First-principles data

[DFT (r2SCAN)] barium rhodium gold nitride Ba2RhAuN (space group P4/mmm, tetragonal): computed band gap = 0.00 eV